Q: What does hybrid DFT (HSE06) give for the La–vacancy complex (La<sub>Hf</sub>–V<sub>O</sub>) in Hf1 O4 Zr1 in Pc, No. 7 (polar orthorhombic phase, Hf and Zr in alternate (001) planes, charge -2, spin 1/2, on the O site with 2 Hf and 1 Zr at a mean 2.11 Å, about C1 symmetry, nucleus: Zr with 7 O at 2.04 to 2.33 Å, 6.19 Å from the atom with the most spin) (remark: not checked against measurements)?
A: The ⁹¹Zr nuclear quadrupole coupling constant (NQCC) is 35.9 MHz and the electric field gradient asymmetry parameter is 0.21.

Q: What does LAK on r2SCAN geometries give for a Zn atom (bonded to 5 O at 1.96 to 2.23 Å) in amorphous Ga-Zn-O with Ga:Zn = 2:1 (defect-free, quenched sample 3) (remark: such values missed their lab check; a learned potential made the glass)?
A: The ⁶⁷Zn C_Q is 24.0 MHz.

Q: What does rev-vdW-DF2//r2SCAN+rVV10 give for the etch step (*Si)3CH + O(g) → (*Si)3C• + OH(g) (O• taking H) on 4H-SiC(000-1), with one H on each top C atom (0.98 nm² cell) (remark: r2SCAN+rVV10 missed its lab check on barriers; its electronic state is in doubt; on the hexagonally stacked one of this polytype's two terraces; semilocal DFT tends to lower or remove radicals' barriers)?
A: The reverse barrier from the adsorbed products is 0.35 eV and the overall activation barrier including product desorption (maximum energy increase from any state to a subsequent one) is 0.65 eV.

Task: estimate the PBE0-D3(BJ)//ωB97X-D3(BJ) result for the gas-phase ion-pair formation e⁻ + Ti(GeH3)(NMe2)3 → Ti(GeH3)(NMe2)2⁻ + NMe2⁺ (rearranged) + e⁻ (remark: not checked against measurements).
Answer: thermodynamic threshold (T = 0 K) 8.45 eV

Q: What does hybrid DFT (HSE06) give for Si on Hf's site next to W on Hf's site in monoclinic HfO2 in P21/c (charge 0, spin 1, about C1 symmetry, nucleus: Hf with 7 O at 2.03 to 2.30 Å, 3.32 Å from the atom with the most spin)?
A: The atomic spin population (Voronoi partitioning) is 0.004 electrons, the s-projected spin magnetization within the atom's PAW sphere is 0.001 electrons and the d-orbital spin population in the atom's PAW sphere is 0.003 electrons.

Q: What does rev-vdW-DF2 give for CO<sub>2</sub> on Si-terminated tetragonal WSi<sub>2</sub>(112) in the presence of preadsorbed oxygen (12.9 × 10¹⁴ atoms/cm²) (1.24 nm² cell) (remark: this method missed its lab check on clean surfaces; the surface itself rearranges; the layer rearranges into a higher form than its reference, and a lower one may exist; may include a further rebuilding of the surface)?
A: The adsorption energy E<sub>ads</sub> (negative = bound) is -0.78 eV and the ΔΔE_ads vs. clean surface (positive = weaker binding) is 0.21 eV.

Task: estimate the rev-vdW-DF2 result for an ordered monolayer of the alkyne C8H6 (R-C≡CH → RCC* + ½ H2, R = phenyl) on pristine (111) facet of Ag (3.97 molecules per nm², 2 per cell).
Answer: average number of bonds anchoring the adsorbate to the surface 3 per molecule and average length of the bonds between the molecule's carbon and surface silver 2.29 angstrom

Task: estimate the RPBE on rescaled r2SCAN geometries result for Br at an interstitial site (Br<sub>i</sub>) in Si3 Ti5 in P6<sub>3</sub>/mcm, No. 193 (most stable site, Br next to 6 Ti, Br taken from Br2 gas) (remark: not checked against measurements).
Answer: E<sub>sol</sub> (no ZPE) 0.32 eV and energy of dissolution (r2SCAN ZPVE included) 0.35 eV